Calculated properties

Mo$_3$S$_3$I (R$\bar{3}$), Te dopant on an I site, 1 out of 4 | HSE06 | substitution energy 0.7 eV